Calculated properties

Crystal & Space group & Theory & Lattice thermal conductivity in its best direction at 300 K by the Boltzmann equation in r2SCAN [W/(m K)] \\
\hline
MgCd2Se3 & Imm2, no. 44 & r2SCAN+rVV10 & 5.64 \\